Calculated properties

We ran r2SCAN meta-GGA on vacancy-mediated migration of K in Nb4N3 [I4/mmm] (on the Nb sublattice, in a pair with one Nb vacancy) and found that its Bader charge on K in the most stable configuration is 0.63 e, its magnetic moment of K in the lowest-energy state is 0 Bohr magnetons, its defect-induced volume change upon relaxation, lowest-energy state is 2.3 Å3, its shortest K–N interatomic distance in the most stable configuration is 2.54 Å and its shortest K–Nb interatomic distance in the most stable configuration is 2.91 Å.
We ran r2SCAN meta-GGA on K on Si's site in Pd2Si [P-62m] (the lowest of the inequivalent sites) and found that its QTAIM atomic charge q(K) is 0.64 e, its K magnetic moment is 0 Bohr magnetons, its relaxation volume ΔV_rel is 22.0 Å3, its shortest K-Pd interatomic distance is 2.77 Å and its shortest K-Si interatomic distance is 3.30 Å.
We ran r2SCAN meta-GGA on a K_Al center in AlTi2C [P63/mmc] and found that its QTAIM atomic charge q(K) is 0.44 e, its K magnetic moment is 0 Bohr magnetons, its relaxation volume ΔV_rel is 11.8 Å3, its shortest K-Ti interatomic distance is 2.97 Å, its shortest K-Al interatomic distance is 3.21 Å and its shortest K-C interatomic distance is 3.83 Å.
When K migration by the vacancy mechanism in Nb2N [P-31m] (on Nb's site, paired with a vacancy of Nb) is calculated with r2SCAN meta-GGA, the net Bader charge of the K atom in the transition state is 0.55 e, the m_K at the TS is 0 Bohr magnetons, the relaxation volume at the saddle point is 7.0 Å3, the nearest potassium-nitrogen distance at the transition state is 2.35 Å and the nearest potassium-niobium distance at the transition state is 2.98 Å.
We ran r2SCAN meta-GGA on K interstitial in a-Ni50Ta50 (geometry-optimized from the largest cavities, site average) (remark: a learned potential made the glass) and found that its Q_B(K), relaxed site is 0.47 e, its Bader volume of K at its equilibrium site is 13.4 Å3, its magnetic moment of K at its equilibrium site is 0 Bohr magnetons and its equilibrium distance between K and the closest atom is 2.54 Å.
We ran r2SCAN meta-GGA on vacancy-mediated migration of K in HfB2 [P6/mmm] (on the Hf sublattice, in a pair with one Hf vacancy) and found that its Bader charge on K in the most stable configuration is 0.50 e, its magnetic moment of K in the lowest-energy state is 0 Bohr magnetons, its defect-induced volume change upon relaxation, lowest-energy state is 5.1 Å3, its shortest K–B interatomic distance in the most stable configuration is 2.56 Å and its shortest K–Hf interatomic distance in the most stable configuration is 3.13 Å.
When K_Pd substitutional defect in amorphous Pd80Si20 (site-averaged) is calculated with r2SCAN meta-GGA (remark: a learned potential made the glass), the electrons lost by K according to Bader charge analysis is 0.65 e, the volume of the Bader basin of K is 14.1 Å3, the μ(K) is 0 Bohr magnetons and the NN distance around K is 2.80 Å.
When vacancy-mediated migration of K in IrO2 [P42/mnm] (on the Ir sublattice, in a pair with one Ir vacancy) is calculated with r2SCAN meta-GGA (remark: a structure wasn't relaxed in its final electronic state), the net Bader charge of the K atom in the transition state is 0.83 e, the m_K at the TS is 0.01 Bohr magnetons, the relaxation volume at the saddle point is 14.1 Å3 and the nearest potassium-oxygen distance at the transition state is 2.25 Å.